Calculated properties

C [Fd-3m], Ag on C's site, charge +1, spin 1, about C3v symmetry, nucleus: C with 4 C at 1.53 to 1.55 Å, 2.29 Å from the atom with the most spin, mean of 3 alike by DD-PBE0 on HSE06 geometries -> carbon-13 contact hyperfine coupling 11.8 MHz, b(¹³C) (where A∥ = a + 2b) 1.82 MHz, net spin within the atom's Voronoi cell 0.027 electrons
β-SiC, Zn<sub>Si</sub>, 3C polytype, charge +1, spin 3/2, about Td symmetry, nucleus: C with 4 Si at 1.89 Å, 2.95 Å from the atom with the most spin, mean of 12 alike by r²SCAN on HSE06 geometries (remark: in a test radical the isotropic part was over 25% off the all-electron value) -> carbon-13 contact hyperfine coupling 4.20 MHz, b(¹³C) (where A∥ = a + 2b) 1.99 MHz